- Sn at the coincidence interface of Ru(0001) with O-terminated α-quartz SiO2(0001), one solute atom per 0.82 nm², matched at 13:4 surface cells, rotated by 13.9°, SiO2 strained by -0.9% and -0.9%: DFT (r2SCAN) (remark: not checked against measurements; an idealized interface, with no sites tried inside the SiO2; the fracture surfaces are metastable; the bare oxygen-rich face may have a lower form) E_seg^FS, solute from a bulk substitutional site in Ru to the Ru fracture surface (negative = binding) -2.46 eV